DFT results

At the PET-OMat-S (machine-learned potential) level, Ge6Ni6Y(10-11) (P6/mmm) (11.5 Å thick layer) shows a surface energy γ of 1.09 J/m2.

At the DFT (LDA) level, Cr3Si-type PtTi3 shows a DOS within ~0.4 eV of EF of 1.177 states/eV per atom.

At the DFT-HSE06 level, GaNbZn(100) (P4/nmm) (7.3 Å thick layer) shows a DOS within ~0.2 eV of EF of 0.427 states/eV per atom.

According to r2SCAN+rVV10, a substitutional Nb impurity at the Ge site in thortveitite-type Ge2O7Sc2 (C2/m) (1 of 6 replaced) (remark: doubtful: it includes the strain energy of another functional's geometry) has a ΔE_sub of -1.47 eV.